According to r2SCAN+rVV10//rev-vdW-DF2, the reaction Ni(tmeda)(CH3)Cl* → Ni(tmeda)Cl* + CH3* on Al/Ni-terminated NiAl(110) (tmeda: tetramethylethylenediamine) (remark: the same calculation in rev-vdW-DF2 missed its lab check; a bond is so stretched that an adsorbate may be little more than its pieces; the saddle has no imaginary mode on a rigid slab) has an E_a from the adsorbed reactant of 0.17 eV.
According to RPBE//rev-vdW-DF2, the decomposition of adsorbed Al(Me-amd)Cl to adsorbed Al(Me-amd) and adsorbed Cl on CoAl(110) terminated by both Al and Co (Me-amd: N,N'-dimethylacetamidinate) has an E_a from the adsorbed reactant of 0.15 eV.
According to r2SCAN+rVV10//rev-vdW-DF2, the reaction Zr(N(CH3)2)4* → Zr(N(CH3)2)3* + N(CH3)2* on Si-terminated ZrSi2(021) (axes c < a < b) (remark: the same calculation in rev-vdW-DF2 missed its lab check) has an E_a from the adsorbed reactant of 0.35 eV and an energy of the activated complex relative to the reactant in the gas phase of -2.22 eV.
At the RPBE//rev-vdW-DF2 level, the reaction C2H4* → CH2CH* + H* on Ru(0001) precovered with 9.8 CH per nm² (1.02 nm² cell) shows an E_a from the adsorbed reactant of 0.60 eV, an E_a of the reverse step, with the products adsorbed apart as the reference of 0.88 eV and an E_TS(covered) − E_TS(clean), both relative to the gas phase of 0.85 eV.
At the optB88-vdW//rev-vdW-DF2 level, splitting of Al(CH3)F* into AlF* and CH3* on Al-terminated γ-TiAl(110) (remark: the same calculation in rev-vdW-DF2 missed its lab check; only an estimate, as no saddle converged; the top lies below the separated reactants or products) shows an E_a from the adsorbed reactant of 0.53 eV.
According to optB88-vdW//rev-vdW-DF2, the isomerization of adsorbed cyclo[BBB] to adsorbed open-chain BBB on the (321) surface of molybdenum (remark: the same calculation in rev-vdW-DF2 missed its lab check) has an E_a from the adsorbed reactant of 0.20 eV.
According to RPBE//rev-vdW-DF2, the reaction CH2NH* → CH2* + NH* on Rh(111) has an E_a from the adsorbed reactant of 1.38 eV and an energy of the activated complex relative to the reactant in the gas phase of 0.57 eV.
According to r2SCAN+rVV10//rev-vdW-DF2, the elementary step SiH3N(CH3)2* → SiH2N(CH3)2* + H* on the Si-terminated (111) surface of CoSi2 at a preadsorbed Si coverage of 16.1 nm⁻² (cell cross-section 1.12 nm^2) (remark: the same calculation in rev-vdW-DF2 missed its lab check on clean surfaces' barriers) has an E_a from the adsorbed reactant of 0.44 eV and an energy of the activated complex relative to the reactant in the gas phase of -0.56 eV.
According to r2SCAN+rVV10//rev-vdW-DF2, the reaction BN(C(CH3)(NCH3))(CH3)* → Me-amd* + B* on Ni(111) (Me-amd: N,N'-dimethylacetamidinate) (remark: the same calculation in rev-vdW-DF2 missed its lab check) has an E_a from the adsorbed reactant of 1.65 eV.
According to rev-vdW-DF2, loss of one H atom from adsorbed CH3CH2CH to the surface, forming CH3CH2C* and H*, on Al-terminated RuAl(100) (remark: this method missed its lab check) has an E_a from the adsorbed reactant of 1.43 eV.
According to optB88-vdW//rev-vdW-DF2, the reaction CH2OH* → CHOH* + H* on Al-terminated Al3Ti(110) (remark: the same calculation in rev-vdW-DF2 missed its lab check) has an E_a from the adsorbed reactant of 1.08 eV.
According to optB88-vdW//rev-vdW-DF2, the surface reaction Ir(cyclo[CCHCHCHCH])(ads) → Ir(ads) + cyclo[CCHCHCHCH](ads) on IrAl(110) (Al/Ir termination) (remark: the same calculation in rev-vdW-DF2 missed its lab check) has an E_a from the adsorbed reactant of 1.19 eV.
At the rev-vdW-DF2 level, the elementary step CH3C(CH2)CH3* + * → CH3C(CH2)CH2* + H* on W(110) (remark: this method missed its lab check) shows an E_a from the adsorbed reactant of 0.51 eV and an energy of the activated complex relative to the reactant in the gas phase of -1.19 eV.
According to r2SCAN+rVV10//rev-vdW-DF2, breakdown of CCC already adsorbed on Al/Rh-terminated RhAl(110) into C2* and adsorbed C (remark: the same calculation in rev-vdW-DF2 missed its lab check) has an E_a from the adsorbed reactant of 1.38 eV.
According to r2SCAN+rVV10//rev-vdW-DF2, loss of one Br atom from adsorbed SiBrCH3 to the surface, forming SiCH3* and Br*, on Si-terminated Mo3Si(110) (remark: the same calculation in rev-vdW-DF2 missed its lab check) has an E_a from the adsorbed reactant of 0.23 eV.
At the rev-vdW-DF2 level, the reaction SiBr2I2* → SiBrI2* + Br* on Si-terminated tetragonal WSi2(112) (remark: this method missed its lab check; an adsorbate has partly split; a pose with a barely broken bond is lower) shows an E_a from the adsorbed reactant of 0.19 eV.
At the r2SCAN+rVV10//rev-vdW-DF2 level, the reaction IrF3* → IrF2* + F* on Si-terminated IrSi(011) (axes b < a < c) (remark: the same calculation in rev-vdW-DF2 missed its lab check; further bonds break past the saddle) shows an E_a from the adsorbed reactant of 0.20 eV.
At the r2SCAN+rVV10//rev-vdW-DF2 level, the reaction cyclo[C(CH2CH3)CH2CH2CHCH]* → EtCpH* + H* on Ir(111) (EtCpH: 1-ethylcyclopentadiene) (remark: the same calculation in rev-vdW-DF2 missed its lab check) shows an E_a from the adsorbed reactant of 0.28 eV.
At the RPBE//rev-vdW-DF2 level, surface decomposition of CH3N* to CH3* + N* on the Si termination of TiSi2(111) in the C54 phase shows an E_a from the adsorbed reactant of 1.56 eV.
According to rev-vdW-DF2, NH2(ads) → NH(ads) + H(ads) on hexagonal MoSi2(10-11) (Si termination) (remark: this method missed its lab check) has an E_a from the adsorbed reactant of 1.36 eV.
At the optB88-vdW//rev-vdW-DF2 level, N(CH3)2* → CH3NCH2* + H* on the Al-terminated θ-CuAl2(001) surface (remark: the same calculation in rev-vdW-DF2 missed its lab check; the barrier may be too low, as DFT didn't follow the whole path) shows an E_a from the adsorbed reactant of 0.91 eV.
According to RPBE//rev-vdW-DF2, the reaction cyclo[CH(SiH3)CHCHCHCH]* → (Cp)* + SiH3* on Ni/Si-terminated NiSi(111) (remark: a much lower path may exist; the saddle is mainly another motion than the bond's breaking) has an E_a from the adsorbed reactant of 1.67 eV and an energy of the activated complex relative to the reactant in the gas phase of 1.14 eV.
According to RPBE//rev-vdW-DF2, bond scission in Ta(NH)Cl* to give TaCl* and NH* on the N-terminated ε-TaN(10-11) slab (remark: the saddle has no imaginary mode on a rigid slab) has an E_a from the adsorbed reactant of 0.92 eV.
At the RPBE//rev-vdW-DF2 level, loss of one H atom from adsorbed SiHI to the surface, forming SiI* and H*, on Si-terminated TaSi2(10-12) shows an E_a from the adsorbed reactant of 0.02 eV.
At the optB88-vdW//rev-vdW-DF2 level, the reaction Ti(NH3)F* → TiF* + NH3* on N/Ti-terminated TiN(100) (remark: the same calculation in rev-vdW-DF2 missed its lab check) shows an E_a from the adsorbed reactant of 0.58 eV.
According to optB88-vdW//rev-vdW-DF2, the elementary step NH3* + * → NH2* + H* on Pt(111) (remark: the same calculation in rev-vdW-DF2 missed its lab check) has an E_a from the adsorbed reactant of 1.38 eV and an energy of the activated complex relative to the reactant in the gas phase of 0.21 eV.
At the rev-vdW-DF2 level, the reaction Ni(iPr-dad)2* → Ni(iPr-dad)* + iPr-dad* on Ni-terminated δ-Ni2Si(100) (axes b < a < c) (iPr-dad: 1,4-diisopropyl-1,4-diazabutadiene) (remark: this method missed its lab check) shows an E_a from the adsorbed reactant of 1.00 eV and an energy of the activated complex relative to the reactant in the gas phase of -1.18 eV.
According to r2SCAN+rVV10//rev-vdW-DF2, the elementary step CH2* → CH* + H* on the Si-terminated (210) surface of TiSi (cell with b < c < a) (remark: the same calculation in rev-vdW-DF2 missed its lab check) has an E_a from the adsorbed reactant of 1.03 eV.
At the r2SCAN+rVV10//rev-vdW-DF2 level, the reaction Co(tmeda)Cl* → Co(tmeda)* + Cl* on Co/Si-terminated CoSi(100) (tmeda: tetramethylethylenediamine) (remark: the same calculation in rev-vdW-DF2 missed its lab check; the slab's lower magnetic state isn't used; the top lies below the separated reactants or products) shows an E_a from the adsorbed reactant of 0.45 eV.
According to rev-vdW-DF2, the reaction CH3* → CH2* + H* on Si-terminated NiSi2(111) (remark: this method missed its lab check) has an E_a from the adsorbed reactant of 1.88 eV.